DFT results

We ran r²SCAN+rVV10 on (001)-oriented polar orthorhombic ZrO2 (space group Pca2_1) between short-circuited (110)-oriented tungsten electrodes (8 cation planes thick, bcc W strained to fit the film, abrupt single-domain model, polarization counted from cubic fluorite, with 1/2 O removed for each outermost cation at its top interface, polarized away from the top interface, at the interface that the polarization points toward) (remark: not checked against measurements) and found that its areal density of contacts from the film's O to the electrode's W is 8.8 per nm², its shortest length of contacts from the film's O to the electrode's W is 2.01 Å, its mean length of contacts from the film's O to the electrode's W is 2.08 Å, its areal density of contacts from the film's Zr to the electrode's W is 28.8 per nm², its shortest length of contacts from the film's Zr to the electrode's W is 2.83 Å and its mean length of contacts from the film's Zr to the electrode's W is 3.25 Å.